Calculated properties

FeRhPd₂ (P4/mmm, no. 123), spins up-up-down / PBEsol / avg. NN distance rNN 2.668 Å
Co3Ga2In2 (R-3m), +1.5% biaxial strain in the (10-10) plane, other dimensions held / r2SCAN / avg. NN distance rNN 2.468 Å / distance from indium to the closest atom in its first coordination shell 2.572 Å / distance from indium to the furthest atom in its first coordination sphere 3.202 Å